At the DFT-r2SCAN level, diffusion of the pair of substitutional Ti and a vacancy on Si sites along the (114)[1-10] symmetric tilt grain boundary in C11b WSi2 (remark: not checked against measurements) shows a defect segregation energy with respect to bulk WSi2 (negative = bound) of -2.91 eV.